3C-SiC (space group F-43m, cubic), Li_Si by r²SCAN with HSE06 band edges (remark: a further charge may be stable) → highest stable charge 0.00 e, lowest stable charge -2 e
monoclinic ordered Sc0.125Al0.875N (space group Cm, monoclinic), Fe_i, ordered alloy by r²SCAN with HSE06 band edges (remark: a lower state may be missing) → highest stable charge 3 e, lowest stable charge -1 e
monoclinic Ga2O3, Re_Ga, at the 4i position with 6 O nearest neighbours at 2.00 Å on average by HSE06 (remark: the carriers may be the host's own; a charge may not be stable; a further charge may be stable) → highest stable charge 4 e
hexagonal La2O3 (space group P-3m1), Br on O's site, on the 1a site with 6 La + 6 O neighbours at a mean 2.94 Å by HSE06 (remark: a lower state may be missing; a further charge may be stable; this method missed its lab check) → highest stable charge 1 e